First-principles data

Compound & Symmetry & System & Method & Mass density [g/cm3] & Nearest-neighbor distance averaged over all atoms [Å] & Distance from palladium to the closest atom in its first coordination shell [Å] & Largest Pd–ligand distance in the first coordination shell [Å] & ε$_{zz}$ (z normal to the (001) plane) [%] \\
\hline
Heusler ZrPd2Al & Fm-3m & +3% biaxial strain in the (001) plane & r²SCAN & 8.165 & 2.799 & 2.799 & 2.799 & -4.200 \\